Computed values

a free-standing (011) film of 8 cation layers cut from monoclinic (P21/c) ZrO2, with 1 × (O replaced by 2 Cl) on each face per 38 Å² cell by r²SCAN+rVV10 (remark: not checked against measurements) → surface stress f along the 5.13 Å cell axis (f > 0 for tension) -1.55 N/m, surface stress σs perpendicular to the 5.13 Å cell vector (negative if compressive) 1.20 N/m, shear surface stress along the 5.13 Å cell edge (absolute value) 0.40 N/m